Simulation summary

monoclinic ZrO2 of space group P21/c doped with Y (6.25% of cation sites) and Si (3.12% of cation sites), compensated by vacancies on 1.56% of O sites (stress-free, one quasi-random Zr29Y2SiO63 cell) was studied in HSE06 on r²SCAN+rVV10 geometries (remark: not checked against measurements), where its calculated band gap (counting any defect levels) equals 5.3 eV. B1 MgO with 3 substitutional Be on the Mg sublattice per 16-formula-unit supercell (lowest arrangement found, stress-free, space group Cm) was studied in DD-PBE0 on r²SCAN+rVV10 geometries (remark: not checked against measurements), where its calculated band gap equals 7.8 eV.